Calculated properties

crystal & symmetry & system & method & remark & result \\
\hline
orthorhombic Rh$_{2}$Si & Pnma & stoichiometric crystal & RPBE + transition-state theory with r2SCAN vibrations & the same calculation in r2SCAN missed its lab check on diffusion in compounds; a lower path may exist & E$_{a}$(D$_{f}$.u., ∥ c, 300 °C) for net transport of whole formula units, non-tracer 3.76 eV; common logarithm of the c-axis net-transport diffusivity (not the tracer value) of whole formula units in cm²/s at 100 °C -50.6; common logarithm of the c-axis net-transport diffusivity (not the tracer value) of whole formula units in cm²/s at 300 °C -32.9; common logarithm of the c-axis net-transport diffusivity (not the tracer value) of whole formula units in cm²/s at 400 °C -28.0 \\
cubic Ag & Fm$\bar{3}$m & Au_Ag at the (111) intrinsic stacking fault & r2SCAN (VASP) & not checked against measurements & segregation energy at the site closest to the fault plane (negative = bound) 0.004 eV; minimum segregation energy among sites near the fault, negative if attractive 0.000 eV \\
germanium-doped ZrO$_{2}$ in the polar Pca2_1 phase, Ge on 6.25% of cation sites & - & (111) film at +1% biaxial strain, one quasi-random Zr30Ge2O64 cell, single domain, axis 1 the long one and 3 along the polarization as counted from fluorite & DFT-PBEsol & not checked against measurements & substrate-clamped piezoelectric constant d$_{33}$,f in the out-of-plane direction -1.82 pm/V \\
one Hf atom on free-standing monolayer 1H-WS2 with a vacancy of one W and all its six S neighbours & - & - & RPBE on r2SCAN+rVV10 geometries & not checked against measurements; the empty opening is metastable; leaving the opening costs more & energy barrier for passing through the monolayer from the landing site 0.26 eV \\
gas-phase dissociative electron attachment e⁻ + ZrCpMe → ZrMe⁻ + Cp & - & - & PBE0-D3(BJ)//ωB97X-D3(BJ) & not checked against measurements & thermochemical onset at 0 K 3.92 eV \\
aqueous SiH$_{2}$(NH$_{2}$)-NHSiH$_{3}$ + H2O reaction (Si–N cleavage, cluster model of hydrogen-rich nitride or polysilazane) & - & 3 further explicit waters, in pure water, associative path & PBE0-D3(BJ)/SMD//B3LYP-D4 & this method missed its lab check; in ωB97M-V/SMD it lies below a neighboring minimum, so is no barrier from that side & Gibbs free energy of TS3 (H transfer) relative to the separated reactants at 25 °C 13.6 kJ mol⁻¹ \\
bare W(110) versus amorphous Si3N4 with 4.3 NH2 and 4.3 NH per nm² & - & initial uptake of tetrakis(tert-butoxo)hafnium after the inhibitor acetylacetone (enol) (100 Pa; a layer with a one-molecule gap in each cell wherever it stays), precursor at 10 Pa & transition-state theory on optB88-vdW//r2SCAN+rVV10 (no better than guessing on published processes) & r2SCAN+rVV10 missed its lab check on sticking probabilities; first steps on ideal surfaces, not a film's selectivity; one patch of a glass that a learned potential made; the slab has a lower form; this approach missed its lab check on selectivity; uptake on W(110) is rough & log10(R_W(110)/R_Si$_{3}$N$_{4}$) for uptake at 250 °C 28.0; log10(R_W(110)/R_Si$_{3}$N$_{4}$) for uptake at 350 °C 23.4 \\
tetragonal (P42/nmc) Hf0.5Zr0.5O2 with La on 3.12% of the cation sites, Ga on 3.12% of the cation sites and compensating vacancies on 1.56% of the O sites & - & stress-free, one quasi-random Hf15Zr15LaGaO63 cell & r2SCAN+rVV10 & - & CN_eff(Ga) 4.0; average bond length of Ga 1.879 Å; CN_eff(O) 3.3; average bond length of O 2.136 Å \\
β-Si$_{3}$N$_{4}$ (0001) surface with NH$_{2}$ and NH densities of 6.0 and 6.0 nm⁻², respectively & - & reaction N-H* + Si2Cl6 → N-Si(SiCl3)Cl2* + HCl (first ligand exchange; SiCl3 = trichlorosilyl), 1.50 nm² cell & r2SCAN+rVV10 & not checked against measurements; other bonds change too & E(separated products) − E(separated reactants) -0.33 eV; energy of the adsorbed products relative to the separated reactants, before desorption -1.24 eV; energy required to desorb the gaseous product 0.92 eV \\
layered hexagonal Al$_{0.83}$Sc$_{0.17}$N doped with 2.08 cat% In, held flat & - & stress-free, one quasi-random Al39Sc8InN48 cell & DFT-r2SCAN & not checked against measurements & energy referenced to the wurtzite polymorph 168.3 meV per formula unit \\
amorphous In-Zn oxide (In:Zn = 1:2) & - & In atom (neighbours O at 2.07, 2.08, 2.14, 2.15 and 2.17 Å; nearest metal Zn at 2.94 Å; 4.42 Å from the defect) at an O vacancy (charge +1; the missing O was bonded to 1 In and 3 Zn; nearest metals Zn at 1.9 Å, Zn at 2.5 Å, In at 2.5 Å, Zn at 2.7 Å and Zn at 3.0 Å) & DFT-r2SCAN & a learned potential made the glass; this form is never the stable one in HSE06 & s contribution to the local spin moment in the PAW sphere 0.000 electrons; spin-up minus spin-down p occupancy of the atom's PAW sphere -0.001 electrons; l = 2 spin population in the atom's PAW augmentation sphere 0.001 electrons \\
oxidative addition Rh(acac)(cod)(g) + Si$_{2}$H$_{6}$(g) → Rh(SiH$_{3}$)$_{2}$(acac)(cod)(g) & - & acac: acetylacetonate, cod: 1,5-cyclooctadiene & transition-state theory with Eckart tunneling on PW6B95-D3(BJ)//ωB97X-D3(BJ) & the same calculation in ωB97M-V missed its lab check on rates; may be far slower at low pressure & log₁₀ of the rate coefficient in cm³ molecule⁻¹ s⁻¹ at 100 °C in the high-pressure limit -20.9; log₁₀ of the rate coefficient in cm³ molecule⁻¹ s⁻¹ at 200 °C in the high-pressure limit -19.7; log₁₀ of the rate coefficient in cm³ molecule⁻¹ s⁻¹ at 300 °C in the high-pressure limit -18.9; log₁₀ of the rate coefficient in cm³ molecule⁻¹ s⁻¹ at 400 °C in the high-pressure limit -18.3 \\
hexagonal Sn$_{3}$GaHf$_{5}$ & P6$_{3}$/mcm & r2SCAN structure & r2SCAN with spin–orbit coupling & - & G/A (ballistic) across (0001) 0.438 ×10¹⁵ S/m²; G/A (ballistic) across (10$\bar{1}$0) 0.258 ×10¹⁵ S/m²; G/A (ballistic) across (11$\bar{2}$0) 0.262 ×10¹⁵ S/m²; G/A (ballistic) across (10$\bar{1}$1) 0.394 ×10¹⁵ S/m² \\
elementary step N$_{2}$* → 2N* on the Ir(211) surface & - & - & harmonic transition-state theory on optB88-vdW//rev-vdW-DF2 & the same calculation in rev-vdW-DF2 missed its lab check on barriers; a much lower path may exist & log10 of the rate constant of the forward reaction in s⁻¹ at 200 °C -5.3; log10 of the rate constant of the forward reaction in s⁻¹ at 300 °C -2.4; log10 of the rate constant of the forward reaction in s⁻¹ at 400 °C -0.3; log10 k$_{b}$ (s⁻¹ per site, unit coverages) at 300 °C -3.7; log10 of the reactive uptake coefficient per gas-surface collision at T = 300 °C -9.7 \\
amorphous oxide with a metal composition of In:Ga:Zn = 1:1:4 & - & O atom (bonded to 1 Ga and 3 Zn; 3.27 Å from the defect) at an O vacancy (charge +2; the missing O was bonded to 1 In and 3 Zn; nearest metals Zn at 2.0 Å, Zn at 2.3 Å, In at 2.4 Å, Zn at 2.6 Å and Zn at 3.3 Å) & DFT-r2SCAN & not checked against measurements; a learned potential made the glass; without the cell's charged background, about 0.2 eV higher per unit of positive charge; with the core hole its sign may differ & O 1s BE shift (initial state only) vs. mean O BE of the defect-free film -0.08 eV; defect-induced initial-state shift in the O 1s binding energy of the same atom 0.21 eV \\
amorphous oxide with a metal composition of In:Ga:Zn = 1:3:2 & - & O atom (neighbours Ga at 1.86 Å (which has 4 O), Ga at 1.88 Å (4 O), Ga at 1.89 Å (4 O)), defect-free, quenched sample 4 & r2SCAN ΔSCF & not checked against measurements; a learned potential made the glass & O 1s XPS binding energy shift vs. the mean over O atoms in the defect-free film 0.94 eV \\
Mo(110)-(2×1) with 0.5 ML of O in threefold hollow sites & - & surface Mo atom (bonded to 2 O and 10 Mo, and to N of the adsorbate; 1.1 Å below the adsorbate-free surface's top heavy atom) beside the adsorbed product of the step N2H4 → NHNH2* + H* (N2H4 dissociates at a bond to H), coverage 0.89 per nm² & r2SCAN ΔSCF on r2SCAN+rVV10 geometries & the product may have lower forms & BE(Mo 3d5/2) relative to the Fermi edge with single-line experimental calibration 228.33 eV; ΔE$_{B}$(Mo 3d5/2) relative to the substrate line 0.43 eV; initial-state term of ΔE$_{B}$(Mo 3d5/2) relative to the substrate line 0.49 eV; Mo 3d5/2 XPS shift due to final-state effects, measured from the substrate's own peak -0.06 eV \\
electron-impact cracking of CuF(OH) gas to CuF⁺ + OH + 2e⁻ & - & - & CCSD(T)//ωB97X-D3(BJ) & not checked against measurements & thermochemical onset at 0 K 13.34 eV \\
Lu-substituted rutile TiO$_{2}$ (12-f.u. supercell, 2 Lu_Ti, 1 oxygen vacancy) & - & lowest arrangement found, stress-free, space group Pm, the ideal rutile cell's axes a ≤ b & r2SCAN+rVV10 & not checked against measurements; the rutile cell can't hold a distortion that may lower it & lattice constant a 4.655 Å; b 4.655 Å; c 3.058 Å; V per formula unit 33.08 Å3; largest absolute difference between a cell angle and 90° 3.4 deg \\
fluorite-type NiSi$_{2}$ & - & V$_{Si}$-mediated B$_{Si}$ diffusion, path: the lowest for long-range travel & RPBE & not checked against measurements & diffusion energy barrier 1.27 eV; pressure derivative of the migration barrier, dE_m/dP -1.6 Å3; strain derivative of the migration barrier for biaxial strain in the (001) plane (tensile positive), minimum over orientations 6 meV/%; highest slope of migration energy vs. tensile biaxial strain in the (001) plane among hop orientations 13 meV/%; smallest signed change in migration barrier per unit tensile strain over all orientations, uniaxial stress along [100] -1 meV/%; upper limit over orientations of the slope of hopping barrier versus tensile strain, uniaxial loading along [100] 4 meV/% \\
CoSi$_{2}$ & - & A-type step on the (111) surface, fluorite structure, unreconstructed, terrace ending in a whole Si-Co-Si layer, one layer high, from the vicinal (113) surface with terraces 5.4 Å wide, second lowest-energy edge termination in PBEsol at midway chemical potentials, whose least coordinated atom is Si with 5 neighbours, stoichiometric & DFT-PBEsol & the same calculation in r2SCAN+rVV10 missed its lab check & step formation energy E$_{step}$ per unit cell along the step 1224 meV; E$_{step}$ per unit length 325.8 meV/Å \\
gas-phase dissociation ZnCl2(NCMe) → ZnCl2 + MeCN & - & NCMe: acetonitrile & r2SCAN-D4//ωB97X-D3(BJ) & not checked against measurements & BDE at 0 K 0.65 eV \\
gas-phase ion-pair formation e⁻ + Mo(NtBu)(NMe2)2 → Mo(NMe2)2⁻ + NtBu⁺ (rearranged) + e⁻ & - & - & PBE0-D3(BJ)//ωB97X-D3(BJ) & not checked against measurements; the double hybrid and the other functionals disagree; a ground state's spin is unsure & thermochemical onset at 0 K 9.96 eV \\
the reaction Al(C2H5)2* + TaI5* → Al(C2H5)2I* + TaI4* on Al-terminated Al3Ta(110) & - & - & r2SCAN+rVV10//rev-vdW-DF2 & this method puts whole depositions too far uphill & ΔE$_{r}$ (each adsorbed species calculated separately) -1.62 eV \\